DFT results

*CH3CHI → *CH2CHI + *H over Ru(0001) by harmonic transition-state theory on optB88-vdW//rev-vdW-DF2 (remark: the same calculation in rev-vdW-DF2 missed its lab check on barriers; a reactant or product has no intact minimum; further bonds break past the saddle) → log10(k_f/s⁻¹) at 200 °C 13.0, log10(k_f/s⁻¹) at 300 °C 13.1, log10(k_f/s⁻¹) at 400 °C 13.1